Calculated properties

According to r²SCAN+rVV10, the short-circuited Pt/BaTiO₃/Pt heterostructure (tetragonal P4mm film, all layers (001)-oriented) (17 cation planes thick, ending in BaO, fcc Pt strained to fit the film, abrupt single-domain model, with Sr in place of all the outermost cations at its top interface, polarized toward the top interface, planes counted from the interface that the polarization points away from) (remark: not checked against measurements) has a layer-resolved density of states at EF for cation layer 13 of 1.3e-06 per eV per cation, a layer-resolved density of states at EF for cation layer 14 of 0.00072 per eV per cation, a layer-resolved density of states at EF for cation layer 15 of 6.6e-05 per eV per cation, a layer-resolved density of states at EF for cation layer 16 of 0.015 per eV per cation and a layer-resolved density of states at EF for cation layer 17 of 0.027 per eV per cation.